Calculated properties

Compound; Space group; Functional; net magnetic moment μ [μB per atom]
Sr2SiSe4; Pnma, No. 62; HSEsol; 0.00